DFT results

Cs2AgAuBr6 (space group I4/mmm, #139) by rev-vdW-DF2 → formation energy -0.95 eV per atom
YMnGe (space group Pnma) by DFT-r2SCAN → formation energy -0.70 eV per atom
Rb2VO3 (space group Cmcm, #63) by r2SCAN+U → formation energy -2.21 eV per atom
PdZnAs (space group P-62m) by DFT-r2SCAN → formation energy -0.10 eV per atom
Sc2FeCo3 (space group R-3m, #166) by DFT-PBE → formation energy -0.35 eV per atom
ZnFe3O2(PO4)2 (space group P2_1/c, #14) by r2SCAN+U → formation energy -2.09 eV per atom
OsSbAs (space group Pmn2_1, #31) by DFT-r2SCAN → formation energy -0.14 eV per atom
CsK3F4 (space group I-43m, #217) by DFT-HSE06 → formation energy -2.75 eV per atom
NaMn2O4 (space group Cmcm, #63) by r2SCAN+U → formation energy -1.91 eV per atom
LaIr3In4 (space group P4/mmm, #123) by DFT-r2SCAN → formation energy -0.45 eV per atom
TiV (space group Pm-3m, #221) by DFT-PBE → formation energy 0.07 eV per atom
WOsB (space group Ima2, #46) by DFT-r2SCAN → formation energy -0.15 eV per atom
TeClF5 (space group Pmn2_1, #31) by r2SCAN+D4 → formation energy -1.92 eV per atom
CsKPtP2 (space group Pc, #7) by DFT-r2SCAN → formation energy -0.58 eV per atom
CrRh2VO6 (space group R3, #146) by r2SCAN+U → formation energy -1.72 eV per atom
CsFeO2 (space group I-42d) by DFT-PBE → formation energy -1.49 eV per atom
Mn2Fe6O11 (space group P1, #1) by r2SCAN+U → formation energy -1.68 eV per atom
Sr2Pd3Au3Ga4 (space group P6/mmm, #191) by DFT-r2SCAN → formation energy -0.64 eV per atom
NbGa4 (space group P4/nmm, #129) by DFT-PBE → formation energy -0.23 eV per atom
Ag2TeS (space group P2_1/c, #14) by DFT-PBE → formation energy -0.01 eV per atom
BiMnO(AsO4) (space group C2/c, #15) by r2SCAN+U → formation energy -1.64 eV per atom
GaSi2Se (space group P-3m1, #164) by r2SCAN+rVV10 → formation energy -0.33 eV per atom
BaNiOsO6 (space group P312, #149) by r2SCAN+U → formation energy -1.66 eV per atom
ScCrS3 (space group R-3, #148) by DFT-r2SCAN → formation energy -1.55 eV per atom